First-principles data

Crystal	Symmetry	Case	Method	Remark	Electronic DOS in a window of about ±0.4 eV centered on the Fermi energy [states/eV per atom]
orthorhombic NiZrSi	Imm2, No. 44	Hf incorporated on the Zr sublattice (Hf_Zr) (site 1 of 2), site fraction 1/8	HSE06	-	0.434
1T''-niobium ditelluride	-	Cd incorporated on the Nb sublattice (Cd_Nb) (site 2 of 2), site fraction 1/9	PBEsol	-	0.440
tetragonal Ir6RuV	P4/mmm, No. 123	neutral Ir-on-Ru antisite defect (Ir_Ru), 32 atoms/cell	r2SCAN	-	0.861
orthorhombic CoRu5Sc6	Immm, No. 71	-	r2SCAN	-	0.778
2H-tantalum disulfide	-	-	rVV10	-	0.653
tetragonal Hf2Ge	I4/mcm, No. 140	Pd incorporated on the Ge sublattice (Pd_Ge), Pd doping level: 12.5%	MS0	doubtful: the cell isn't fully relaxed	0.608
trigonal Mo2WCr3C6	P3m1, No. 156	neutral C vacancy (V_C) (site 4 of 6), 48 atoms/cell	r2SCAN	-	0.346
hexagonal AuTa4C3	P63/mmc, No. 194	In incorporated on the Au sublattice (In_Au), In doping level: 16.7%	PBEsol	-	0.363
monoclinic MoNbGe4	C2/m, No. 12	-	PBEsol	-	0.327
tetragonal Zn4AuCa2Si3	P-4m2, No. 115	Zr incorporated on the Ca sublattice (Zr_Ca), site fraction 1/8	PBEsol	-	0.260
tetragonal InCuPd6	P4/mmm, No. 123	-	r2SCAN	-	0.832
Zr2Ti2Se5Te3	P1	neutral Ti vacancy, 36-atom cell	mBEEF	-	0.299